Calculated properties

Within r²SCAN, the (213) surface of MgH2 in I41/amd is found to have a surface formation energy of 0.54 J m⁻².
a rock salt lead polonide(110) slab was studied in r2SCAN+rVV10, where its surface formation energy equals 0.41 J m⁻².